| formula | case | functional | remark | ²H quadrupole coupling constant C_Q [MHz] | asymmetry η_Q of the quadrupole coupling tensor |
|---|---|---|---|---|---|
| low-density a-InGaZnO4 model with ρ = 4.75 g·cm⁻³ | H atom (neighbours In at 1.88 Å (which has 5 O), In at 2.05 Å (5 O); nearest O at 2.49 and 2.51 Å) at interstitial H (charge -1; as H on metal; nearest metals In at 1.9 Å, In at 2.1 Å, In at 2.8 Å, In at 2.8 Å and Zn at 2.9 Å) | HSE06 on r2SCAN geometries | such values missed their lab check, which had only other elements; a learned potential made the glass; the structure isn't a minimum in HSE06; usually not the lowest form at this charge | 0.037 | 0.78 |